r2SCAN predicts that Ta₂Co₅ZnB₂ (P4/mbm, No. 127) has a largest spin moment within a sphere of 0.92 μB and a best other order less best altermagnet of -26 meV per magnetic atom.
r²SCAN+rVV10 gives ZnIn₂Te₂Se₂ (C2, No. 5) a volume of 30.2 Å³ per atom.
r2SCAN gives Y₄Ga₂Si₅ (P2/m, No. 10) a states at the Fermi level of 0.25 per eV per atom.
r2SCAN predicts that GdRhTe (F-43m) has a calculated band gap of 0.43 eV.
r2SCAN gives Sc₃RuC₄ (C2/m, No. 12) a plasma frequency of 2.68 eV, a rms Fermi velocity of 3.80 ×10⁵ m/s, a resistivity times mean free path of 28.4 ×10⁻¹⁶ Ω m², a lowest plasma frequency of 1.77 eV, a highest plasma frequency of 3.73 eV and a resistivity times mean free path along best axis of 15.2 ×10⁻¹⁶ Ω m².
r2SCAN predicts that GdYCu₂O₂Te₂ (P4mm, No. 99) has a magnetic moment of 0.00 μB per atom.
r²SCAN+rVV10 predicts that In₂HfF₆ (P-3m1, No. 164) has an electrons per atom (filled shells, In 5s) of 1.7, a band centre from the valence band top (filled shells, In 5s) of -1.21 eV, an electrons per atom (filled shells, In 5p) of 0.5, a band centre from the valence band top (filled shells, In 5p) of -3.73 eV, an electrons per atom (filled shells, Hf 5d) of 1.5 and a band centre from the valence band top (filled shells, Hf 5d) of -5.41 eV.
r²SCAN+U gives Ba2Cu2NiF12 (P-1) a nearest neighbours (Cu–F) of 1.86 Å, a nearest neighbours (Ni–F) of 1.92 Å and a nearest neighbours (Ba–F) of 2.67 Å.
r2SCAN gives BaW2TeO9 (P21) a field gradient Vzz (Ba) of 9.31 ×10²¹ V/m², a field gradient's asymmetry (Ba) of 0.09, a quadrupole coupling size (Ba) of 53.2 MHz, a highest NQR line (Ba) of 26.6 MHz, a field gradient Vzz (Te) of -45.6 ×10²¹ V/m² and a field gradient's asymmetry (Te) of 0.19.
r2SCAN predicts that YbBO₃ (R-3c, No. 167) has a largest spin moment within a sphere of 0.93 μB and a best other order less best altermagnet of -0.4 meV per magnetic atom.
r²SCAN+rVV10 predicts that ScSeI (Pmmn, No. 59) has an energy above hull of 0.0 meV/atom, a cohesive energy of 4.53 eV/atom, a density of 4.51 g/cm³ and a formation energy with spin-orbit coupling of -1.730 eV/atom.
r²SCAN+U predicts that KMnCl₃ (Pnma, No. 62) has an energy above hull of 5 meV/atom and a density of 2.67 g/cm³. In the lab, KMnCl3 (tetragonal perovskite) shows a density of 2.67 g/cm³ (flotation in toluene).